Simulation summary

ωB97X-D3(BJ) gives gaseous Mo(CO)5(SMe2)⁺ (doublet, cation of: pentacarbonyl(dimethyl sulfide)molybdenum) a maximum C-Mo-S angle of 180 degrees.